Computed values

Within DFT (r2SCAN), β-strontium imide is found to have a formation energy of -0.82 eV per atom. Within r2SCAN+rVV10, NbMn2P12 in C2/c is found to have a theoretical density of 4.28 g/cm3, an E_hull (compound itself excluded from the hull) of -12 meV/atom and an atomization energy per atom of 4.18 eV per atom. Within DFT (r2SCAN), a (01-12)-oriented surface of Hf3Co8Ga in R-3m, no. 166 is found to have a surface energy σ of 2.31 J/m². Within r2SCANh, Ca7MgNb16O32 in Cm is found to have a formation energy of -2.91 eV per atom. Within DFT (r2SCAN), a (100)-oriented surface of Pd8Te in I4/mmm, no. 139 is found to have a workfunction of 4.80 eV. Within DFT (r2SCAN), RhTaO4 in I4_1md, no. 109 is found to have an atomic volume of 11.2 Å³ per atom. A (20-21)-oriented surface of θ-tantalum nitride in P-6m2, no. 187 was studied in DFT (PBEsol), where its surface energy σ equals 3.26 J/m². Within hybrid DFT (HSE06), sodium pentafluorotellurate(IV) in Pnma, no. 62 is found to have a calculated min. direct gap of 6.88 eV and a calculated band-gap energy (incl. SOC) of 6.77 eV. Within DFT (r2SCAN), a (210)-oriented surface of Ba6Pd in Pnma, no. 62 is found to have a surface energy σ of 0.31 J/m². The (015) surface of CoIr2 in Immm was studied in DFT (r2SCAN), where its workfunction equals 5.12 eV. LaC2BrO6 in C2/c was studied in r2SCAN+rVV10, where its theoretical density equals 3.90 g/cm3, its E_hull (compound itself excluded from the hull) equals 49 meV/atom and its atomization energy per atom equals 5.69 eV per atom. Within r2SCAN+rVV10, the (10-11) surface of PtICl in R-3m is found to have a surface energy σ of 0.13 J/m². Zr3Hg in Pm-3n was studied in r2SCAN+rVV10, where its formation energy equals -0.24 eV per atom. Within the study of a defect (r2SCAN+rVV10, against HSE06's band edges), carbon replacing nitrogen in trithiazyl trifluoride in R-3, no. 148 is found to have a defect formation energy E_f (EF at midgap, most favorable chemical potentials) of 2.60 eV. K2CaPbO4 in P2/c, no. 13 was studied in r2SCAN+rVV10, where its magnetic moment equals 0.00 μB/atom. Nb3Be2B2 in Immm, no. 71 was studied in DFT (r2SCAN), where its shear modulus G equals 181 GPa and its elastic modulus equals 427 GPa.